Calculated properties

## the reaction Ti(C6H6)2(g) + 4 SiH3Cl(g) → TiSi2(s) + C6H6(g) + 2 SiCl2(g) + 3 C2H2(g) + 6 H2(g)
rev-vdW-DF2 results
remark: this method missed its lab check, putting depositions too far uphill
electronic reaction energy: 7.81 eV
reaction free energy with each gas at 1 bar (200 °C): 2.72 eV
reaction free energy with each gas at 1 bar (300 °C): 1.77 eV
reaction free energy with each gas at 1 bar (400 °C): 0.81 eV

## silanol-terminated SiO2 (α-cristobalite, (101) face) with 4.9 single ≡Si–OH sites per nm², C atom (in C12H33N4Ti; bonded to 3 H and N; one of 4 alike) of reacted Ti(NEtMe)4 (turned into C12H33N4Ti (with H from the slab, on O)), coverage 0.61 per nm²
PBEsol ΔSCF on r²SCAN+rVV10 geometries results
remark: not checked against measurements; other products may be lower
core-level C 1s binding-energy shift (relative to C bonded to 3 H and N in gaseous Ti(NEtMe)4, a mean over 4 such atoms): 0.02 eV

## sphalerite ZnTe, Mo(Zn)
r²SCAN+rVV10 results
remark: the spin is unsure
unpaired electrons (charge +2): 2
unpaired electrons (charge +1): 3
unpaired electrons (charge -1): 1
unpaired electrons (charge -2): 0.0

## bare InP (110) surface, reaction Zn(C2H5)2(g) → ZnC2H5* + C2H5* (dissociative adsorption; ZnC2H5 goes to the P atom and C2H5 to the In atom) at two top atoms that face each other across a trough (bare In and bare P), 1.47 nm² cell
HSE06-D3(BJ)//r²SCAN+rVV10 results
remark: not checked against measurements
adsorption energy before reaction (negative if bound): -1.26 eV
reaction energy (from the separated reactants to the product): -1.24 eV

## adsorbate-free W(110), surface W atom (bonded to 10 W, and to N of the adsorbate; 0.1 Å above the adsorbate-free surface's top heavy atom; one of 3 alike) beside intact adsorbed N2O, coverage 0.88 per nm²
r²SCAN on r²SCAN+rVV10 geometries results
remark: at best metastable, as a reacted form is lower
Bader charge of W (ground state): 0.27 e
Bader charge of W (with the core hole, counting its charge): -0.29 e
range of the initial-state W 4f7/2 shifts over the like atoms (highest less lowest): 0.18 eV

## Si(111) capped by a monolayer of H, one on each topmost Si, etch step (*Si)GeBr3 + H(g) → *Si• + GeHBr3(g) (H• breaking the last Ge-Si back bond, from the Ge side), 1.15 nm² cell
HSE06-D3(BJ)//r²SCAN+rVV10 results
remark: this method missed its lab check on barriers; semilocal DFT tends to lower or remove radicals' barriers
activation barrier (from the adsorbed state): 0.31 eV
transition-state energy (relative to the separated reactants): 0.29 eV

## bilayer of GaSe-type In2SSe (S-In-In-Se from the bottom) on GaSe-type In2SSe (Se-In-In-S from the bottom) sliding from AbbA BaaB to AbbA CbbC stacking, sites lettered from the bottom, anions in capitals
rev-vdW-DF2 results
remark: not checked against measurements
lattice constant (fixed at the lone layer's): 3.957 Å

## (001) surface of monoclinic HfO2, hydroxylated with 7.6 bridging OH per nm², reaction O-H* + O-SiH3* → (O)2SiH2* + H2 (later ligand exchange; following O-H* + SiH3(NiPr2) → O-SiH3* + HNiPr2; the grafted Si is bonded to one O of the surface), 1.06 nm² cell
RPBE//r²SCAN+rVV10 results
remark: not checked against measurements; may be largely strain
reaction energy (to the separated products): -0.08 eV
reaction energy (to the adsorbed products, before desorption): 0.18 eV
desorption energy of the gaseous product: -0.25 eV

## reaction SiH3CH3* → CH3* + SiH3* on Si-terminated IrSi(011) (axes b < a < c) precovered with 4.4 PF3 per nm², 1.57 nm² cell
harmonic transition-state theory on RPBE//rev-vdW-DF2 results
remark: the reactant is unbound in this method, so this means little
log10 of the forward rate constant in s⁻¹ (200 °C): -20.4
log10 of the forward rate constant in s⁻¹ (300 °C): -15.0
log10 of the forward rate constant in s⁻¹ (400 °C): -11.3

## amorphous oxide of Ga and Zn in the atomic ratio 1:2, Zn atom (with a share of the trapped electrons; neighbours O at 1.96, 2.00 and 2.17 Å; nearest metal Ga at 2.47 Å; 1.97 Å from the defect) at an O vacancy (charge 0; the missing O was bonded to 1 Ga and 3 Zn; nearest metals Ga at 1.4 Å, Zn at 2.0 Å, Zn at 2.4 Å, Zn at 2.5 Å and Ga at 3.4 Å)
r2SCAN results
remark: a learned potential made the glass; includes a lasting rearrangement of the glass
gain of s electrons in the atom's sphere (relative to the same atom without the defect): 0.07

## gaseous ZnCp, name: (cyclopentadienyl)zinc
binary-encounter-Bethe (BEB) theory on G0W0 levels//ωB97X-D3(BJ) results
remark: not checked against measurements
electron-impact ionization rate coefficient (Maxwellian electrons, kT = 2 eV): 9.1e-16 m³/s
electron-impact ionization rate coefficient (Maxwellian electrons, kT = 3 eV): 5.3e-15 m³/s
electron-impact ionization rate coefficient (Maxwellian electrons, kT = 5 eV): 2.6e-14 m³/s
electron-impact ionization rate coefficient (Maxwellian electrons, kT = 10 eV): 1.2e-13 m³/s

## H_O (one H on an O site) in amorphous In-Al-Zn oxide with In:Al:Zn = 3:1:2, charge 0, with H bonded to In at 1.93 Å, In at 2.03 Å, and 2.60 Å from the nearest O
r2SCAN results
remark: a learned potential made the glass
Bader charge of H: -0.50 e